Calculated properties

Within HSE06 on r2SCAN geometries, an O atom (bonded to 2 In and 1 Ga at 1.86 to 2.10 Å) (the higher in coupling of 2 such) in amorphous InGaZnO4 of low density (5.53 g/cm³) (defect-free, quenched sample 7) (remark: such values missed their lab check; a learned potential made the glass) is found to have a quadrupole coupling C_Q of ¹⁷O of 6.92 MHz.